Computed values

* freestanding ZrO2 membrane with (001) faces and 6 cation layers, derived from the antipolar orthorhombic Pbca polymorph, ε∥ = -3% (biaxial), both faces clean, (hkl) in the 10.1 × 5.3 × 5.1 Å setting: r2SCAN on r2SCAN+rVV10 geometries (remark: not checked against measurements; it may have no barrier to the lower form; only metastable) surface energy per unit area (mean of both faces, relative to the equally strained crystal) 1.76 J m-2, formation energy from unstrained monoclinic (P21/c) bulk 602.5 meV per cation, vacuum-level difference ΔE_vac between the two sides (absolute value) 0.00 eV
* (501) Co surface in Fm-3m, no. 225, miscut from (100), without reconstruction: LDA on rescaled PBEsol geometries (remark: not checked against measurements) surface energy per unit area 3.38 J m-2; vs experimental value: Co (Fm-3m): mean surface energy 2.282 J/m² (high temperature, near melting point)